First-principles data

When an As-on-O substitution in monoclinic HfO₂ [P2₁/c] (on O bonded to 4 Hf at 2.20 Å on average, magnetization 1 μB per cell at charge +4 and 0 μB per cell at charge +3) is calculated with DD-r2SCAN (remark: it has rearranged away from the named sites; one charge is never the lowest (negative U); an unsure charge correction; the host also self-traps holes; such values missed their lab check), the vertical emission energy if radiative (hole capture at charge +3) is 1.00 eV and the vertical photoionization energy (hole release from charge +4) is 2.89 eV. When a H interstitial in quartz (SiO₂) [P3₂21] (M_tot = 1 μ_B at q = 0, M_tot = 0 μ_B at q = -1) is calculated with HSE06 (remark: one charge is never the lowest (negative U); such energies were too low in their lab check), the vertical emission energy if radiative (electron capture at charge 0) is 0.44 eV, the vertical photoionization energy (electron release from charge -1) is 5.71 eV, the vertical emission energy if radiative (hole capture at charge -1) is 2.11 eV and the vertical photoionization energy (hole release from charge 0) is 7.38 eV. We ran DD-r2SCAN on a silicon divacancy in 4H-SiC (kk configuration on Si sites, total magnetic moment 2 μ_B for q = 0 and 3 μ_B for q = -1) (remark: the same atoms are lower as another defect; the spin is unsure; may be a broken-symmetry spin state; such values missed their lab check) and found that its vertical emission energy if radiative (electron capture at charge 0) is 1.24 eV, its vertical photoionization energy (electron release from charge -1) is 2.09 eV, its vertical emission energy if radiative (hole capture at charge -1) is 1.42 eV and its vertical photoionization energy (hole release from charge 0) is 2.26 eV. We ran HSE06 on an Ag-on-Ga substitution in β-Ga₂O₃ [C2/m] (on Ga bonded to 6 O at 2.00 Å on average, magnetization 2 μB per cell at charge 0 and 1 μB per cell at charge -1) (remark: such energies were too low in their lab check) and found that its vertical emission energy if radiative (electron capture at charge 0) is 0.89 eV and its vertical photoionization energy (electron release from charge -1) is 2.89 eV.